Calculated properties

Within r2SCAN+U, a (100)-oriented surface of Cu2HfO4 (I41/a) is found to have a surface energy of 1.7 J m-2.

Within r2SCAN+rVV10, a (201)-oriented surface of HfGe2F8 (C2/m) is found to have a surface energy of 0.2 J m-2.

A (011)-oriented surface of Na2DyTcO6 (P21/c) was studied in r2SCAN, where its surface energy equals 0.9 J m-2.

A (10-13)-oriented surface of Mo5Ga (P-3m1) was studied in r2SCAN, where its surface energy equals 2.8 J m-2.